First-principles data

With HSE06, we obtain for a near-interface V_As in a pseudomorphic In$_{0.5}$Al$_{0.5}$As/In$_{0.5}$Ga$_{0.5}$As(001) heterostructure (z = 2.2 Å into In$_{0.5}$Al$_{0.5}$As, with z = 0 at interface 1, site surrounded by 2 Al and 2 In nearest neighbours) (remark: one site in one model) a net spin polarization N↑ − N↓ in charge state +3 of 0.00 μ_B and a shortest distance between In atoms on opposite sides of the vacancy, charge state +3 of 5.00 Å.

With HSE06 on r2SCAN geometries, we obtain for a Ga atom (bonded to 4 O; 3.97 Å from the defect) at an O vacancy (charge +2; the missing O was bonded to 2 Ga and 1 Zn; nearest metals Zn at 2.1 Å, Ga at 2.4 Å, Ga at 2.6 Å, Ga at 2.9 Å and Ga at 3.2 Å) in amorphous Ga-Zn oxide (Ga:Zn = 5:1) (remark: such values missed their lab check; a learned potential made the glass) a ⁷¹Ga quadrupole coupling C_Q (eQV_zz/h) of -22.3 MHz.

With r2SCAN+rVV10, we obtain for a C atom (in C2H3O2; bonded to 3 H and C) of reacted acetic acid (split into C2H3O2 (on Ta) and H (on O)) on amorphous Ta2O5 with 4.7 OH per nm² (coverage 0.79 per nm²) (remark: one small patch, and a learned potential made the glass; the surface is metastable, as it has a lower form; other products may be lower) a bond length d(C-H) of 1.09 Å, an interatomic distance between bonded C atoms of 1.50 Å and a height above the topmost non-hydrogen atom of the adsorbate-free surface of -0.8 Å.

Calculations on the bilayer of WSSe (Se-W-S from the bottom) over WSSe (S-W-Se from the bottom) along the sliding path from AbA BcB to AbA CaC (out-of-plane pressure of 8 GPa, stacking labeled bottom to top, anions in uppercase) with HSE06-D3(BJ) on r2SCAN+rVV10 geometries (remark: not checked against measurements) yield a change in the vacuum-to-vacuum electric potential difference, top minus bottom of 214.1 mV and a switchable 2D polarisation (half the magnitude of the change in vertical dipole per unit area) of 0.948 pC/m.

With r2SCAN+rVV10, we obtain for the reaction AsH3(g) → AsH2* + H* (dissociative adsorption; AsH2 goes to the Ga atom and H to the As atom) at two bonded surface atoms (bare Ga and bare As) on clean GaAs(110), strained by +1.5% in its plane (1.39 nm² cell) (remark: this method missed its lab check on barriers) an activation energy from the adsorbed state of 1.15 eV, a saddle-point energy relative to the separated reactants of 0.48 eV and a barrier for the reverse reaction of 1.25 eV.

Calculations on a gain peak (mostly the bend of OH bonded to Hf and Si) in the infrared difference spectrum (after less before, reacting groups only, field normal to the surface, 20 cm-1 line width) of the step O-HfCl3* + iPrOH → O-HfCl2(OiPr)* + HCl (earlier: HfCl4 binds at O-H and loses Cl as HCl) on hydroxylated (101) face of α-cristobalite SiO$_2$ with 4.9 OH nm⁻² present as single silanols (cell area 1.6 nm²) with r2SCAN+rVV10 (remark: not checked against measurements; the product may have lower forms) yield an increase in I$_{IR}$ per cell, reported as one line of the same peak amplitude of 140 km/mol.

With r2SCAN-D4//ωB97X-D3(BJ), we obtain for the reactant complex (RC) of the protolysis Ta(CH$_3$O)$_5$(g) + HCOOH(g) → Ta(CH$_3$O)$_4$(HCOO)(g) + CH$_3$OH(g) (singlet state) (remark: not checked against measurements) a relative enthalpy ΔH at 298 K (isolated reactants taken as zero) of -38.7 kJ mol⁻¹.

Calculations on gaseous MnCp(CO)2(NCMe) (name: (acetonitrile)dicarbonyl(cyclopentadienyl)manganese) with binary-encounter-Bethe (BEB) theory on G0W0 levels//ωB97X-D3(BJ) (remark: not checked against measurements) yield a total electron ionization cross section at 8 eV of 0.461 Å², a total electron ionization cross section at 10 eV of 1.45 Å², a total electron ionization cross section at 12 eV of 2.59 Å², a total electron ionization cross section at 15 eV of 5.09 Å², a total electron ionization cross section at 20 eV of 10.9 Å² and a total electron ionization cross section at 30 eV of 20.0 Å².

With transition-state theory on RPBE-D3(0) on r2SCAN+rVV10 geometries, we obtain for one H2S molecule on free-standing monolayer h-BN with a ten-atom hole (two fused rings) whose 8 rim atoms each carry one H (the relaxed defect's two sides differ, and one is called the upper) (remark: not checked against measurements; rough, by a factor of ten or more; no tunnelling) a base-10 logarithm of the membrane-crossing rate per opening in s⁻¹ from the gas phase at 1 bar and 25 °C of 4.5 and a base-10 logarithm of the membrane-crossing rate per opening in s⁻¹ from the gas phase at 1 bar and 400 °C of 5.2.

Calculations on Ga on In's site next to N on O's site in bixbyite In2O3 in Ia-3 (charge 0, spin 1/2, on the In site with 6 O at a mean 2.19 Å, about C1 symmetry, nucleus: In with 5 O at 2.10 to 2.22 Å and 1 N at 2.49 Å, 2.49 Å from the atom with the most spin) with HSE06 (remark: the isotropic part lacks core polarization) yield a Fermi contact hyperfine parameter a of ¹¹⁵In of -198 MHz and a b(¹¹⁵In) (A∥ = a + 2b) of 13.4 MHz.

Calculations on the Hf$_{\mathrm{Si}}$-V$_{\mathrm{N}}$ complex in β-Si$_3$N$_4$ (N site with 3 Si ligands, mean bond length 1.74 Å, net spin moment 0 μB when the charge is -1 and 1 μB when it is -2, metastable geometry at charge -1) with HISS (remark: such values missed their lab check) yield an emission linewidth at 0 K for electron capture by the -1 charge state of 0.50 eV and a PL band width W(0 K) for hole capture by the -2 state of 0.51 eV.

Calculations on a wurtzite-type Ga$_{0.67}$Sc$_{0.33}$N(0001) capacitor with Al-terminated RhAl(001) electrodes at zero bias (8 cation layers, cation-ordered alloy with the minority species in zigzag chains, CsCl-structured RhAl strained into lattice match with the film, sharp-interface monodomain model) with PBEsol with a finer k-mesh on r2SCAN+rVV10 geometries (remark: the same calculation in HSE06 missed its lab check) yield a Schottky barrier for electrons Φ$_{Bn}$ (P away from the contact) of 0.47 eV, an electron injection barrier at the electrode to which the polarization points of 1.63 eV, a hole injection barrier at the electrode from which the polarization points away of 2.58 eV and a depth of the valence-band maximum below the electrode Fermi level (P toward the interface) of 1.43 eV.

Calculations on the C$_{\mathrm{O}}$-Zn$_{\mathrm{Al}}$ complex in α-Al$_2$O$_3$ in #167 (charge -1, spin 1, about C1 symmetry, nucleus: Al with 5 O at 1.87 to 2.01 Å and 1 C at 1.91 Å, 1.91 Å from the atom with the most spin) with PBEsol on HSE06 geometries yield a ²⁷Al quadrupolar coupling constant of -13.3 MHz and a ∫(ρ↑ − ρ↓) dV over the atom's Voronoi cell of 0.013 electrons.

With RPBE on r2SCAN+rVV10 geometries, we obtain for a shorted capacitor of polar (Pca21) Hf0.5Zr0.5O2 (001) between W(110) electrodes (8 cation planes thick, ordered alloy, bcc W strained to fit the film, abrupt single-domain model, polarization counted from cubic fluorite, with V in place of all the outermost cations and 1/2 O added for each outermost cation at its top interface, at the top electrode) (remark: the same calculation in r2SCAN+rVV10 missed its lab check; sensitive to spin; includes any change in the interface's bonding) a Δφ$_{Bn}$ on switching P from pointing toward the electrode to pointing away from it of -0.46 eV.

Calculations on an O atom (bonded to 1 Ga and 2 Zn; 3.69 Å from the defect) at an O vacancy (charge 0; the missing O was bonded to 1 In, 1 Ga and 1 Zn; nearest metals Ga at 1.7 Å, Zn at 1.7 Å, In at 2.2 Å, In at 3.0 Å and Zn at 3.3 Å) in amorphous multicomponent oxide with In, Ga and Zn cations in a mole ratio of 2:1:3 with HSE06 on r2SCAN geometries (remark: such values missed their lab check; a learned potential made the glass) yield an electric quadrupole coupling constant C_Q of the O-17 nucleus of 4.96 MHz.

Calculations on an ordered monolayer of the thiol C10H5F17S (R-SH → RS* + H*, R = 1H,1H,2H,2H-perfluorodecyl, H* on a surface anion) on bare (100)-oriented MgO surface (3.79 molecules/nm², 2 per cell) with rev-vdW-DF2 (remark: not checked against measurements; protons moved, so the layer isn't quite the equation's product) yield a per-molecule reaction energy ΔE$_r$ (from the uncoated surface and gaseous reactant, ΔE$_r$ < 0 favorable) of -1.23 eV and a reaction energy per unit area relative to the uncoated surface and gas-phase molecules (negative = favorable) of -4.6 eV/nm².